Q: What does DFT-r2SCAN give for Ni2Au3CuSn6 (P-31m) (+1% biaxial (0001) strain at constant perpendicular cell length)?
A: The energy relative to the unstrained structure is 2.536 meV per atom and the ⟨σ_∥⟩ (tension positive) is 2.124 GPa.